Simulation summary

crystal	functional	remark	result
Zn2SnO4 (010) [Imma] [spinel (110)] with a VTc (110) [Pm-3m] overlayer	r2SCAN+rVV10	this method failed a lab check: work of separation	work of separation 3.64 J/m²
AlxGa1−xN (x = 0.1875)/AlxGa1−xN (x = 0.6875) heterojunction on Al0.1875Ga0.8125N(0001)	HSE06 + SOC	-	electron barrier from the first layer into the second 0.615 eV; calculated first layer's gap 3.60 eV; calculated second layer's gap 4.54 eV